Crystal & Space group & Case & Functional & Remark & Result \\
\hline
cubic Mo & Im$\bar{3}$m, cubic & pure shear stress on the (112) plane in the [11$\bar{1}$] direction & r2SCAN & - & volume strain ε$_V$ under 21% applied shear strain 1.8 %; volume strain ε$_V$ under 24.5% applied shear strain 2.3 % \\
C & Fd-3m & in shear on (110) along [1-10], other stresses relaxed & r2SCAN & - & volume strain ε$_V$ under 40.2% applied shear strain 2.9 %; volume strain ε$_V$ under 42% applied shear strain 3.5 %; volume strain ε$_V$ under 45.5% applied shear strain 5.3 % \\
tetragonal BaTiO$_3$ & P4mm, tetragonal & tetragonal perovskite structure, in tension along [001], other stresses relaxed & r2SCAN & in r2SCAN the structure is unstable, or nearly so, even before it's strained & ΔV/V$_0$ at 1% tensile strain 0.6 %; ΔV/V$_0$ at 2.5% tensile strain 1.4 %; ΔV/V$_0$ at 5% tensile strain 2.9 %; ΔV/V$_0$ at 7.5% tensile strain 4.4 %; ΔV/V$_0$ at 8.1% tensile strain 4.7 %; ΔV/V$_0$ at 8.8% tensile strain 5.1 % \\
cubic Al & Fm$\bar{3}$m, cubic & (111)[11$\bar{2}$] shear at a constant hydrostatic pressure of 4 GPa, other stress components relaxed, stress and strain relative to the hydrostatic state & r2SCAN & past the first instability in r2SCAN & volume strain ε$_V$ under 17.5% applied shear strain 1.3 %; volume strain ε$_V$ under 21% applied shear strain 1.6 %; volume strain ε$_V$ under 24.5% applied shear strain 1.9 % \\
Si & Fd$\bar{3}$m, cubic & ordered alloy with magnesium at a site fraction x = 1/16 on the silicon sublattice, neutral Si$_{15}$Mg supercell, space group F$\bar{4}$3m, uniaxial tension along [111], all other stress components relaxed & r2SCAN & - & ΔV/V$_0$ at 15% tensile strain 8.2 %; ΔV/V$_0$ at 17.5% tensile strain 10.0 %; ΔV/V$_0$ at 20% tensile strain 11.9 % \\
cubic NiAl & Pm$\bar{3}$m, cubic & under uniaxial compression along [100], all other stress components relaxed & r2SCAN & - & dilatation ΔV/V$_0$ at an applied compressive strain of 0.8% -0.2 %; dilatation ΔV/V$_0$ at an applied compressive strain of 2% -0.5 %; dilatation ΔV/V$_0$ at an applied compressive strain of 4% -1.0 %; dilatation ΔV/V$_0$ at an applied compressive strain of 6% -1.5 %; dilatation ΔV/V$_0$ at an applied compressive strain of 8% -2.0 %; dilatation ΔV/V$_0$ at an applied compressive strain of 10% -2.6 % \\
hexagonal TaN & P$\bar{6}$m2, hexagonal & WC-type structure, in hydrostatic tension & r2SCAN & - & relative volume change at 0.8% mean linear strain 2.4 %; relative volume change at 2% mean linear strain 6.1 %; relative volume change at 4% mean linear strain 12.5 %; relative volume change at 6% mean linear strain 19.1 %; relative volume change at 8% mean linear strain 26.0 %; relative volume change at 10% mean linear strain 33.1 % \\
cubic W & Im$\bar{3}$m, cubic & under uniaxial tension along [111], all other stress components relaxed & r2SCAN & - & ΔV/V$_0$ at 15% tensile strain 6.2 %; ΔV/V$_0$ at 17.5% tensile strain 7.4 %; ΔV/V$_0$ at 20% tensile strain 8.6 %; ΔV/V$_0$ at 22.5% tensile strain 9.8 %; ΔV/V$_0$ at 25% tensile strain 10.8 %; ΔV/V$_0$ at 27.5% tensile strain 11.7 % \\
hexagonal MoP & P$\bar{6}$m2, hexagonal & WC prototype, [10$\bar{1}$0] tensile loading, all other stresses zero & r2SCAN & - & ΔV/V$_0$ at 15% tensile strain 7.9 %; ΔV/V$_0$ at 17.5% tensile strain 8.9 %; ΔV/V$_0$ at 18.4% tensile strain 9.3 %; ΔV/V$_0$ at 20% tensile strain 9.8 %; ΔV/V$_0$ at 22.5% tensile strain 10.2 % \\
hexagonal AlN & P6$_3$mc, hexagonal & wurtzite, [2$\bar{1}$$\bar{1}$0] tension at a fixed hydrostatic pressure of 4 GPa, other stress components relaxed, stress and strain relative to the hydrostatic state & r2SCAN & - & ΔV/V$_0$ at 1% tensile strain 0.5 %; ΔV/V$_0$ at 2.5% tensile strain 1.1 %; ΔV/V$_0$ at 5% tensile strain 2.1 %; ΔV/V$_0$ at 7.5% tensile strain 2.9 %; ΔV/V$_0$ at 10% tensile strain 3.4 %; ΔV/V$_0$ at 12.5% tensile strain 3.6 % \\
tetragonal IrO$_2$ & P4$_2$/mnm, tetragonal & rutile-type structure, in tension along [100], other stresses relaxed & r2SCAN & run without spin, though a magnetic state lies lower at the highest stress & ΔV/V$_0$ at 30% tensile strain 2.9 %; ΔV/V$_0$ at 32.5% tensile strain 3.5 %; ΔV/V$_0$ at 35% tensile strain 4.0 %; ΔV/V$_0$ at 37.5% tensile strain 4.7 % \\
cubic InP & F$\bar{4}$3m, cubic & strained along the (100) plane normal, no lateral cell relaxation & r2SCAN & - & ΔV/V$_0$ at 1.2% tensile strain 1.2 %; ΔV/V$_0$ at 3% tensile strain 3.0 %; ΔV/V$_0$ at 6% tensile strain 6.0 %; ΔV/V$_0$ at 9% tensile strain 9.0 %; ΔV/V$_0$ at 12% tensile strain 12.0 %; ΔV/V$_0$ at 15% tensile strain 15.0 % \\